DFT results

Formula & Space group & Case & Functional & Remark & Result \\
\hline
substitutional Ir at the Ta site 1.2 Å below the Si-terminated TaSi$_{2}$(10-12) surface & - & - & r2SCAN+rVV10 on rescaled rev-vdW-DF2 geometries & the same calculation in rev-vdW-DF2 missed its lab check on pure metals & Ir-for-Ta substitution energy vs. solid iridium and tantalum 0.10 eV; seg. energy (ref. like site at depth 4.2 Å, negative favors this site) -1.07 eV \\
ordered Hf$_{0.5}$Zr$_{0.5}$O$_{2}$ & No. 7 & missing O atom complexed with substitutional Sc on the Hf site ($\mathrm{v_{O}}$–$\mathrm{Sc_{Hf}}$), on the O site with 2 Hf + 1 Zr neighbours at a mean 2.11 Å, net spin 1 μB at charge 0 and 0 μB at charge -1, in a metastable form at charge -1 & HSE06 & such energies were too low in their lab check & vertical emission energy for radiative capture of an electron by the defect in charge state 0 0.31 eV; vertical optical transition energy for electron ionization at q = -1 2.07 eV \\
gas-phase dissociative ionization e⁻ + Cu(acac)(py) → Cu(py)⁺ + acac + 2 e⁻ & - & acac: acetylacetonato, py: pyridine & B2GP-PLYP-D3(BJ)//ωB97X-D3(BJ) & not checked against measurements & thermochemical threshold at 0 K 9.70 eV \\
bare RuAl(110) surface & - & C atom (bonded to 3 H and Pt; one of 2 alike) of intact adsorbed Pt(MeCp)Me3, coverage 1.00 per nm² & RPBE ΔSCF on r2SCAN+rVV10 geometries & its lab check passed, but had no case like this; partly dissociated, with a bond stretched by over 18%; at best metastable, as a reacted form is lower & BE(C 1s) relative to the Fermi edge with single-line experimental calibration 283.28 eV \\
initially bare α-MoO3(010), after adsorbing 3.1 HBr per nm² & - & 1.29 nm² cell & r2SCAN+rVV10 & a rebuilt layer, which a real surface needn't reach; the slab may be too thin & change in the vacuum level from the unmodified surface, with potentials aligned deep in the slab -0.39 eV \\
elementary step HfI$_{3}$* → HfI$_{2}$* + I* at the Hf/N-terminated (100) surface of HfN & - & - & rev-vdW-DF2 & this method missed its lab check & E$_{a}$ from the adsorbed reactant 0.19 eV \\
free-standing ZrO$_{2}$ slab (parent phase: antipolar orthorhombic Pbca, orientation: (001), cation layers: 6) & - & indexed on a 10.1 × 5.3 × 5.1 Å cell, bare, doped with 2 N for O and 1 O vacancy per 53 Å² cell, dopants in the outermost cation layer & LDA on r2SCAN+rVV10 geometries & the same calculation in r2SCAN+rVV10 missed its lab check; includes a lasting rearrangement of the host; the doped film is only metastable with the dopants in the middle; includes a rearrangement of a face with the dopants in the middle & segregation energy relative to dopants at the film center (negative when segregation is favored) -0.624 eV per N \\
W & No. 223 & chromium impurity atoms dissolved & PBEsol on r2SCAN geometries & the same calculation in r2SCAN missed its lab check & activation energy for interstitial diffusion at equilibrium, referenced to the most stable site 6.11 eV \\